formula, space group, method, density of states within about 0.2 eV of the Fermi level [states/eV per atom]
trigonal AuIn2SnBi, P3m1, DFT (LDA), 0.504